First-principles data

Formula, Symmetry, System, Theory, Remark, "Equilibrium Ea for V-vacancy-assisted diffusion from the ground-state site, V-rich [eV]", "Equilibrium activation energy Q for diffusion via V vacancies in the N-rich limit, measured from its lowest-energy site [eV]"
V2N, P-31m, "dissolved Mg, rich limits set by the pure elements or spontaneous vacancies, ignoring other compounds", optB86b-vdW on r²SCAN geometries, the same calculation in r2SCAN missed its lab check, 5.32, 3.68
VN, P-6m2, "dissolved Fe, rich limits set by the pure elements or spontaneous vacancies, ignoring other compounds", RPBE on r²SCAN geometries, the same calculation in r2SCAN missed its lab check, 6.16, 4.22